Calculated properties

HSE06 run on zincblende gallium monoarsenide, substitutional fluorine on the arsenic site, charge +1, spin 1/2, about Cs symmetry, nucleus: As with 4 Ga at 2.45 to 2.48 Å, 2.48 Å from the atom with the most spin (remark: this charge is never the stable one; the isotropic part lacks core polarization; in a test radical the isotropic part was over 25% off the all-electron value) finished: isotropic ⁷⁵As hyperfine coupling a = 62.9 MHz, axial ⁷⁵As hyperfine coupling b (A∥ = a + 2b) = 11.2 MHz